rev-vdW-DF2 run on CH₃N/PtSi(011), Si-terminated, axes b < a < c (remark: the surface itself rearranges) finished: shortest N-Si distance (adsorbate N, surface Si) = 1.74 Å, r(C–H) within the adsorbate = 1.10 Å, r(C–N) within the adsorbate = 1.45 Å
r2SCAN+rVV10 run on a 4-layer stack of InSe in AbbA BccB CbbC BccB stacking, sites lettered from the bottom, anions in capitals (remark: not checked against measurements) finished: vacuum-aligned VBM (upper-side vacuum as zero, at 0.11 of the Γ-to-K path) = -5.741 eV, proportion of the valence-band-edge state localised in layer 1 from the bottom = 17 %, proportion of the valence-band-edge state localised in layer 2 from the bottom = 36 %, proportion of the valence-band-edge state localised in layer 3 from the bottom = 34 %, proportion of the valence-band-edge state localised in layer 4 from the bottom = 14 %, conduction band minimum at Γ relative to the top vacuum level = -4.548 eV
transition-state theory on rev-vdW-DF2//r2SCAN+rVV10 run on otherwise H-terminated Si(001)-(2×1), reaction AlCl3(g) → AlCl2* + Cl* (dissociative adsorption) at the two atoms of one dimer (bare Si and bare Si), 2.36 nm² cell (remark: r2SCAN+rVV10 missed its lab check on barriers; the saddle may be that of another motion) finished: common logarithm of the rate coefficient in s⁻¹ for reaction from the adsorbed state at T = 400 °C = 11.4, common logarithm of the rate coefficient in s⁻¹ for reaction from the adsorbed state at T = 600 °C = 11.7, common logarithm of the rate coefficient in s⁻¹ for reaction from the adsorbed state at T = 800 °C = 11.9, common logarithm of the rate coefficient in s⁻¹ for reaction from the adsorbed state at T = 1000 °C = 12.0
r2SCAN on r2SCAN+rVV10 geometries run on vacuum-separated ZrO₂ (100) slab containing 6 cation planes and constructed from the antipolar orthorhombic structure (space group Pbca), indexed on a 10.1 × 5.3 × 5.1 Å cell, at -3% biaxial strain, bare (remark: not checked against measurements) finished: surface energy (mean of both faces, relative to the equally strained crystal) = 1.90 J/m^2, total energy minus that of the strain-free bulk P21/c structure = 627.7 meV per cation, E_rel of the parent bulk at equal strain (ref. unstrained bulk m-phase, P21/c) = 131.3 meV per cation, absolute electrostatic potential energy difference between the vacuum regions on either side of the slab = 0.01 eV
HSE06 run on O vacancy near the interface of SiO₂ on both polar faces of 4H-SiC, 4.3 Å into the amorphous SiO2 from interface 2, the C face, (000-1), of 4H-SiC against SiO2, at a site bonded to 2 Si (remark: one site in one model) finished: total spin moment in charge state 0 = 0.00 μ_B, minimum Si–Si distance across the vacancy (q = 0) = 2.49 Å
rev-vdW-DF2 run on reaction Ir(acac)3* → Ir(CH3C(O)CC(CH3)O)(acac)2* + H* on Ir(111) precovered with 1.9 acac per nm², 1.61 nm² cell, acac: acetylacetonate (remark: this method missed its lab check on clean surfaces' barriers; the barrier may be too high, as the path starts above the reactants' lowest state; it binds differently on the clean surface) finished: transition-state energy relative to that on the clean surface, both referenced to the gas phase = 1.57 eV
r2SCAN+rVV10 run on porous low-k organosilicate glass (SiCOH) with two methyl groups per three Si atoms (simulated as Si₂₇C₁₈O₄₅H₅₄), reaction Si-O + H2O → Si-OH + H-O of one molecule with one Si-O bond, at one 1.63 Å bond picked for a low product, with the attacked Si bonded to 3 O and 1 C, and the leaving O to 2 Si at an angle of 160° to the bond (remark: this method missed its lab check on reaction energies; the glass is a bond-switching model) finished: net reaction energy E_rxn (reference: molecule in vacuum and empty glass matrix, negative values favorable) = -0.37 eV
HSE06 (relaxed in HSE06) run on interstitial H in amorphous Ga-Zn oxide (Ga:Zn = 5:1), 174-atom sample no. 2 (remark: a learned potential made the glass; not checked against measurements; the RPA puts such levels lower in energy) finished: depth of the (+1/-1) level below the conduction band edge with each charge state at its most stable site and only the hydride counted at -1 = -0.10 eV, Ec − E(+1/-1), lowest-energy site for each charge state = 0.08 eV
scalar-relativistic r2SCAN run on isolated neutral Kr–Ta diatomic system, lowest electronic state found, spin-unrestricted finished: twice the total spin projection (2S_z) at 0.35 Å = 1, twice the total spin projection (2S_z) at 0.4 Å = 1, twice the total spin projection (2S_z) at 0.45 Å = 3, twice the total spin projection (2S_z) at 0.5 Å = 1, twice the total spin projection (2S_z) at 0.6 Å = 1, twice the total spin projection (2S_z) at 0.7 Å = 1
ωB97X-D3(BJ) run on gaseous SiF2(NH3), name: amminedifluorosilicon finished: Si–F distance (center to ligand) = 1.646 Å, silicon–nitrogen distance = 2.095 Å, angle between two Si–F bonds = 99 deg, bond angle ∠(F–Si–N) = 87 deg
r2SCAN ΔSCF on r2SCAN+rVV10 geometries run on OH-terminated amorphous SiO₂ (4.1 OH nm⁻²), Si atom (in Cl5Si2; bonded to 2 Cl and Si, and to O of the surface) of the adsorbed product of the step O-H* + Si2Cl6 → O-Si(SiCl3)Cl2* + HCl (SiCl3 = trichlorosilyl), coverage 0.69 per nm² (remark: not checked against measurements; one small patch, and a learned potential made the glass; the surface is metastable, as it has a lower form; the product may have lower forms) finished: ΔBE(Si 2p3/2) vs. Si bonded to 3 Cl and Si in Si₂Cl₆(g) = -0.61 eV, initial-state Si 2p3/2 binding energy shift with respect to Si bound to 3 Cl and another Si in gaseous Si₂Cl₆ = -0.19 eV, ΔBE_final-state(Si 2p3/2) vs. Si bonded to 3 Cl and Si in Si₂Cl₆(g) = -0.42 eV
r2SCAN run on wurtzite ZnO, Bi_Zn, charge +1, atom: Zn with 4 O at 1.94 to 2.00 Å, 3.3 Å from the defect finished: ground-state partial charge on zinc from Bader analysis = 1.27 e, defect-induced change in the Bader charge on zinc = 0.00 e
a collision-limit estimate on PBE0-D3(BJ) run on the gas-phase reaction MgCpH → MgCp + H (remark: not checked against measurements) finished: maximum possible log10 k∞ at 200 °C, k∞ in s⁻¹ = -14.6, maximum possible log10 k∞ at 300 °C, k∞ in s⁻¹ = -9.2, maximum possible log10 k∞ at 400 °C, k∞ in s⁻¹ = -5.5
r2SCAN-D4//ωB97X-D3(BJ) run on gas-phase electron-impact dissociative ionization InH₃(CO) + e⁻ → CO⁺ + InH₃ + 2e⁻ (remark: not checked against measurements) finished: 0 K thermochemical limit for the reaction = 14.11 eV
rev-vdW-DF2//r2SCAN+rVV10 run on amorphous Al₂O₃ surface with an OH density of 7.2 nm⁻², reaction [C2H3O2]* + HfCl4 → Cl* + [C2H3O2]HfCl3* at a full inhibitor layer of acetic acid (bound by AcOH + OH* → C2H3O2* + H2O; 5.4 per nm²), 1.11 nm² cell (remark: not checked against measurements; one patch of a glass that a learned potential made; the reference layer relaxed to a lower form; the slab has a lower form) finished: TS energy relative to separated reactants = 0.56 eV, activation barrier relative to the adsorbed state = 2.06 eV, energy change of reaction from isolated reactants to adsorbed products = 0.55 eV
PBE0-D3(BJ)/SMD//B3LYP-D4 run on HF/HCl-induced Si–O scission in Si(OSiH₃)₂F-OSiH₃ (a cluster mimicking SiO₂) in aqueous medium, 3 further explicit waters, etchant at 1 mol/L, its parts already together, associative path (remark: this method missed its lab check) finished: relative Gibbs energy of the pre-reactive complex (25 °C, separated reactants as zero) = 29.8 kJ/mol, first transition-state free energy with respect to infinitely separated reactants (silicon–fluorine bond formation and hydrogen transfer, 25 °C) = 68.1 kJ/mol, ΔG of the first intermediate (adduct) vs. separated reactants at 25 °C = 55.4 kJ/mol, G(TS2) − G(separated reactants) for H transfer at 25 °C = 55.0 kJ/mol, free energy of intermediate 2 (an adduct) with respect to the isolated reactants at 25 °C = 52.5 kJ/mol, free energy of the product complex with respect to the isolated reactants at 25 °C = 33.7 kJ/mol
r2SCAN ΔSCF on HSE06 geometries run on ZrO₂/SiO₂ bilayer on (001) silicon, O atom (bonded to 1 Si at 1.64 Å and 1 Zr at 1.96 Å with an angle of 128°; 2.0 Å into the amorphous SiO2 from the SiO2/ZrO2 interface nearest the channel's upper face) in a stack (remark: atoms' shifts narrowly missed their lab check; one small model of the interface; a final state kept from drawing electrons into an empty level) finished: shift in oxygen 1s binding energy from the average for atoms inside the amorphous SiO₂ layer atop the channel = -0.84 eV
transition-state theory on ωB97M-V//r2SCAN+rVV10 run on otherwise H-covered 4H-SiC(0001) with bilayer steps, reaction C2H5* → H* + C2H4(g) (β-hydride elimination; the group's β H atom goes to the C atom that bore the alkyl) at two neighbouring atoms of a step's edge (C-C2H5 and C-H), 2.62 nm² cell (remark: not checked against measurements; a lower path may exist) finished: log k (base 10, s⁻¹), 1100 °C = 1.3, log k (base 10, s⁻¹), 1350 °C = 3.4, log k (base 10, s⁻¹), 1600 °C = 4.9
optB88-vdW on rev-vdW-DF2 geometries run on clean monoclinic WO₃(001), ordered monolayer of the alcohol C10H5F17O (R-OH → RO* + H*, R = 1H,1H,2H,2H-perfluorodecyl, H* on a surface anion) (remark: not checked against measurements; a small difference, which magnifies errors; at one density or more, protons moved, so the layer isn't quite the equation's product) finished: energy change per molecule added on taking the packing density from 1.84 to 3.69 per nm² (negative if energy is released) = -2.5 eV
r2SCAN run on Co replacing Si at the coincidence-lattice interface between Si-terminated CoSi₂(111) and Ta-terminated TaN(0001) in the WC structure, one antisite atom per 0.86 nm², matched at 7:12 surface cells, rotated by 10.9°, TaN strained by -2.2% and -2.2% (remark: not checked against measurements; an idealized interface, with no sites tried inside the TaN; the conductor would break within itself first) finished: antisite free-surface segregation energy, CoSi₂ fracture surface vs bulk CoSi₂ substitutional site (negative if favourable) = -0.94 eV
PBEsol + Boltzmann transport with a constant relaxation time run on NiGe2 (Cmce), r2SCAN structure, axes c < b < a (remark: the same calculation in r2SCAN missed its lab check on Hall coefficients for a constant mean free path) finished: ordinary Hall coefficient R0 at 295 K in a weak field parallel to a (negative for electron-like carriers) = 3.52 ×10⁻¹⁰ m³/C, ordinary Hall coefficient for B ∥ b and ωcτ ≪ 1 at 295 K (RH < 0 for electrons) = -1.08 ×10⁻¹⁰ m³/C, ordinary part of the weak-field Hall coefficient at 295 K for H//c (RH < 0 if electron-like) = -1.32 ×10⁻¹⁰ m³/C, 295 K ordinary Hall coeff. (low field, avg. over directions, − for electrons, + for holes) = 0.371 ×10⁻¹⁰ m³/C
r2SCAN run on w-AlN:B with B at 16.7% of cation sites, (0001) film at +3% biaxial strain, one quasi-random Al40B8N48 cell (remark: the same calculation in r2SCAN+rVV10 missed its lab check) finished: squared thickness-mode coupling factor k_t² = 13.3 %
r2SCAN on HSE06 geometries run on Si2N2O (Cmc21), C on N's site next to a vacancy of O, charge 0, spin 1/2, about C1 symmetry, nucleus: Si with 2 N at 1.76 to 1.77 Å and 1 C at 1.84 Å, 1.84 Å from the atom with the most spin (remark: the isotropic part lacks core polarization) finished: isotropic HFCC of ²⁹Si = 37.8 MHz, anisotropic ²⁹Si hyperfine constant b (A∥ = a + 2b) = 1.16 MHz
B2GP-PLYP-D3(BJ)//ωB97X-D3(BJ) run on electron-impact cracking of IrI(CO)₂ gas to Ir(CO)₂⁺ + I + 2e⁻ (remark: not checked against measurements; a ground state's spin is unsure) finished: 0 K thermochemical limit for the reaction = 11.47 eV